PBE gives a freestanding sheet of NbMoS4 in Cm (1 layer) a WF of 5.98 eV.

PBEsol gives the (100) surface plane of ZrGeTe in P4/nmm (7.7 Å film) a WF of 4.34 eV.

LDA gives a (111)-cut slab of Au (about 12 Å thick, with Cu for the outermost Au) a WF of 4.85 eV.

PBE predicts that the (110) surface of NbP in I41md (5.9 Å film) has a WF of 3.66 eV.